Formula & Case & Theory & Remark & Core-level W 4f7/2 binding energy (from the Fermi level, calibrated to one measured line) [eV] & Core-level W 4f7/2 binding-energy shift (relative to the substrate's own line) [eV] \\
\hline
bare W(110) & surface W atom (bonded to 10 W, and to N of the adsorbate; level with the adsorbate-free surface's top heavy atom; one of 2 alike) beside reacted NH2 (split into NH (on W) and H (on W)), coverage 0.88 per nm² & RPBE ΔSCF on r²SCAN+rVV10 geometries & its lab check passed, but had no case like this; other products may be lower & 31.23 & -0.17 \\